1. dhcp cobalt, (0001) surface, 9.9 Å thin film: PBEsol average nearest-neighbor distance 2.427 Å, geometric slab thickness excluding atomic radii 7.938 Å, minimum distance between any two atoms 2.418 Å
2. ordered W$_{0.5}$Mo$_{0.5}$Te$_{2}$ (space group Cm), 2D slab, layer number N = 1: r²SCAN+D3(BJ) average nearest-neighbor distance 2.722 Å, thickness d from the bottommost to the topmost atom 3.599 Å, lattice parameter a 3.541 Å, unit-cell edge length b 6.134 Å
3. HfTaS2Te2 (space group P2/m), atomically thin sheet, 2-layer-thick film: r²SCAN+D3(BJ) average nearest-neighbor distance 2.592 Å, thickness d from the bottommost to the topmost atom 10.31 Å, average interlayer distance d 6.525 Å
4. Ga$_{5}$InAs$_{6}$ (space group Cm), (010) surface, 18.6 Å thin film: PBE average nearest-neighbor distance 2.501 Å, geometric slab thickness excluding atomic radii 17.33 Å, minimum distance between any two atoms 2.463 Å
5. 2H-lead(II) iodide (space group P$\bar{3}$m1), 2D slab, thickness of 4 layers: PBE+D3(BJ) average nearest-neighbor distance 3.241 Å, thickness d from the bottommost to the topmost atom 24.74 Å, average interlayer distance d 6.981 Å
6. PdRuSi$_{4}$ (space group R$\bar{3}$m), (11$\bar{2}$0) surface, 4.0 Å thin film: PBE average nearest-neighbor distance 2.418 Å, geometric slab thickness excluding atomic radii 2.390 Å, minimum distance between any two atoms 2.335 Å
7. ZrFe$_{2}$Si$_{2}$ (space group I4/mmm), (100) surface, 3.8 Å thin film: PBEsol (remark: doubtful) average nearest-neighbor distance 2.332 Å, geometric slab thickness excluding atomic radii 2.881 Å, minimum distance between any two atoms 2.274 Å
8. TaNbTe8 (space group P422), (100) surface, 19.4 Å film: PBEsol average nearest-neighbor distance 2.862 Å, geometric slab thickness excluding atomic radii 17.17 Å, minimum distance between any two atoms 2.832 Å
9. ScSbSeTe$_{2}$ (space group R3m), 2D slab, thickness of 3 layers: PBE+D3(BJ) average nearest-neighbor distance 2.840 Å, thickness d from the bottommost to the topmost atom 26.65 Å, average interlayer distance d 9.851 Å
10. Pt (space group Fm-3m), (110) surface, 4.2 Å film: PBEsol average nearest-neighbor distance 2.633 Å, geometric slab thickness excluding atomic radii 2.587 Å, minimum distance between any two atoms 2.587 Å
11. Mo$_{2}$W (space group Fmmm), (010) surface, 8.9 Å thin film: r²SCAN average nearest-neighbor distance 2.670 Å, geometric slab thickness excluding atomic radii 6.566 Å, minimum distance between any two atoms 2.666 Å
12. AlIn$_{2}$NSb$_{2}$ (space group P3m1), (11$\bar{2}$0) surface, 6.2 Å thin film: PBEsol average nearest-neighbor distance 2.353 Å, geometric slab thickness excluding atomic radii 5.273 Å, minimum distance between any two atoms 1.801 Å
13. W$_{3}$Ta (space group Cmmm), (010) surface, 4.5 Å thin film: PBEsol average nearest-neighbor distance 2.601 Å, geometric slab thickness excluding atomic radii 2.341 Å, minimum distance between any two atoms 2.543 Å
14. Pt$_{2}$Si$_{3}$ (space group P6$_{3}$/mmc), (0001) surface, 18.0 Å thin film: PBEsol average nearest-neighbor distance 2.437 Å, geometric slab thickness excluding atomic radii 15.98 Å, minimum distance between any two atoms 2.345 Å
15. In4GaP4As (space group Cm), (010) surface, 6.2 Å film: PBEsol average nearest-neighbor distance 2.471 Å, geometric slab thickness excluding atomic radii 4.855 Å, minimum distance between any two atoms 2.320 Å
16. Sr2CuO3 (space group Immm), (010) surface, 7.8 Å film: PBEsol average nearest-neighbor distance 2.081 Å, geometric slab thickness excluding atomic radii 6.240 Å, minimum distance between any two atoms 1.872 Å